r²SCAN on HSE06 geometries gives the Li–Mn complex (Li_i–Mn_Ga) in gallium mononitride (q = 0, S = 5/2, approximate Cs symmetry) a summed spin population Σρ(Ga) of 0.13 electrons, a summed spin population Σρ(Li) of 0.04 electrons, a summed spin population Σρ(Mn) of 4.44 electrons and a summed spin population Σρ(N) of 0.40 electrons.